Simulation summary

Crystal & System & Theory & Minimum Al-Cu distance [Å] & Q$_{Bader}$ of solute Al [e] & Increase in normal expansion over the pure, solute-free grain boundary [Å] \\
\hline
Al at the Σ13 (320)[001] symmetric tilt grain boundary in fcc Cu & substituting for Cu, 4.34 solute atoms per nm² & r2SCAN & 2.67 & 1.35 & 0.08 \\